Calculated properties

Formula & Functional & Valence band offset of PbTe with respect to Li$_{2}$CN$_{2}$ [eV] \\
\hline
PbTe(100) (Fm$\bar{3}$m) on top of Li$_{2}$CN$_{2}$(101) (I4/mmm) & r2SCAN+rVV10 with HSE06 band edges & 1.17 \\